Simulation summary

| Compound | Symmetry | System | Theory | Remark | Result |
|---|---|---|---|---|---|
| YIrP | P-6m2 | - | r2SCAN meta-GGA | - | magnetic moment 0.00 μB/atom |
| ThCo2Be2 | I4/mmm, #139 | - | r2SCAN meta-GGA | - | room-temperature resistivity 21.1 μΩ-cm |
| TiNbS6 | Cm | - | HSE06 hybrid DFT | - | computed Eg^dir 1.11 eV |
| Ta2FeH2 | I4/mmm | - | r2SCAN meta-GGA | - | ρ 13.28 g/cm³; E_compound − E_competing phases 41 meV atom⁻¹; cohesive energy Ec 5.18 eV atom⁻¹; density of states at the Fermi level 0.38 per eV per atom |
| TaReTcSb | P4/nmm | - | r²SCAN+rVV10 | - | volume per atom 16.2 Å3/atom |
| CdIBr | P3m1, #156 | - | r²SCAN+D4 | without LO-TO splitting | highest phonon wavenumber at q = 0 (without LO–TO splitting) 147 1/cm |
| ternary skutterudite Rh2Ge3S3 | - | - | an independent-particle absorption spectrum (r²SCAN, shifted to HSE06's gap) | - | ε∞ (IPA) 12.72; long-wavelength birefringence in the independent-particle approximation 0.028; long-wavelength refractive index (IPA) 3.57; variation of the optical absorption onset with polarisation 0.09 eV; computed offset of the absorption edge above Eg 0.29 eV |
| 2H-PbI2 | - | - | rev-vdW-DF2 | - | magnetic moment 0.00 μB/atom |
| CaLa3ON3 | R3m, #160 | - | GW (G0W0 from r²SCAN) | - | computed electronic band gap 1.86 eV |
| K2LiGaF6 | P4/mmm, #123 | - | r2SCAN meta-GGA | - | ρ 3.51 g/cm³; E_compound − E_competing phases 50 meV atom⁻¹; cohesive energy Ec 4.21 eV atom⁻¹ |
| Lu2TaReN6 | Pc, #7 | - | r²SCAN+rVV10 | - | lowest optical phonon frequency at Γ 61 1/cm; top of the phonon spectrum at Γ with the LO–TO correction applied 946 1/cm |
| Ba2C6As | P-3m1, #164 | - | r²SCAN+rVV10 | - | ρ 4.58 g/cm³; E_compound − E_competing phases -5 meV atom⁻¹; cohesive energy Ec 6.42 eV atom⁻¹; density of states at the Fermi level 0.19 per eV per atom |
| NaLiCd2Sb2 | P3m1, #156 | temperature: 300 | Boltzmann equation in PET-MAD, on a structure that the potential relaxed and DFT didn't | - | orientationally averaged κph at T = 300 K from the BTE with MLIP force constants 1.28 W/m·K; largest eigenvalue of the κl tensor at 300 K (MLIP + BTE) 1.34 W/m·K; phonon thermal conductivity κph in the direction where it is lowest, from the Boltzmann equation with an ML potential at 300 K 1.25 W/m·K; max-to-min anisotropy ratio of the phonon thermal conductivity at 300 K from BTE calculations with a machine-learned force field 1.07; mean phonon thermal conductivity κph at 300 K for isotopically pure material (Boltzmann transport, machine-learned force field) 1.29 W/m·K; MLIP-BTE average phonon linewidth normalized by frequency at 300 K 7.8 % |
| Ni3MnO4 | I4/mmm, #139 | - | derived from harmonic phonons (r²SCAN+U, with PBE+U's Born charges) | - | harmonic volumetric phonon heat capacity ρc_v at 298 K calculated with r²SCAN+U 3.55 MJ/(m³·K) |
| Ba3Ir(CN)3 | P63/m, #176 | temperature: 300 | Boltzmann equation in PET-OMat, on a structure that the potential relaxed and DFT didn't | - | off-diagonal share of the lattice thermal conductivity at 300 K in an MLIP-based BTE calculation 8 %; four-phonon scattering rate normalized to the total rate for heat-carrying phonons at 300 K (BTE with MLP force constants) 16 %; mean free path above which phonons carry half of the heat at 300 K (Boltzmann transport, machine-learned potential) 27.3 nm |
| Zn8I2O15 | P-31m, #162 | - | r2SCAN meta-GGA | - | ρ 6.35 g/cm³; cohesive energy Ec 3.32 eV atom⁻¹ |